the reaction CH2CHCCH* → CHCHCCH* + H* on Rh(100) by RPBE//rev-vdW-DF2 (remark: not checked against measurements) → reaction energy with each species adsorbed separately -0.03 eV
the reaction AlBr2Cl* → AlBr2* + Cl* on Al-terminated D023-ZrAl3(110) by rev-vdW-DF2 (remark: this method puts whole depositions too far uphill) → reaction energy with each species adsorbed separately -0.07 eV